According to ωB97M-V//ωB97X-D3(BJ), the vapor-phase conversion of SiH₃N(CH₃)₂ and SiF₄ into SiH₂FN(CH₃)₂ and SiHF₃ by exchange of ligands has a ratio of the Eckart tunneling-corrected to the uncorrected rate constant for the highest TS at 100 °C of 1, a ratio of the Eckart tunneling-corrected to the uncorrected rate constant for the highest TS at 200 °C of 1, a ratio of the Eckart tunneling-corrected to the uncorrected rate constant for the highest TS at 300 °C of 1 and a ratio of the Eckart tunneling-corrected to the uncorrected rate constant for the highest TS at 400 °C of 1. At the ωB97M-V//ωB97X-D3(BJ) level, the gas-phase reaction Ir(Me-amd)(CO)₂ + O → Ir(CH₃NC(CH₂)NCH₃)(CO)₂ + OH (Me-amd: N,N'-dimethylacetamidinate) shows a ratio of the Eckart tunneling-corrected to the uncorrected rate constant for the highest TS at 100 °C of 1, a ratio of the Eckart tunneling-corrected to the uncorrected rate constant for the highest TS at 200 °C of 1, a ratio of the Eckart tunneling-corrected to the uncorrected rate constant for the highest TS at 300 °C of 1 and a ratio of the Eckart tunneling-corrected to the uncorrected rate constant for the highest TS at 400 °C of 1.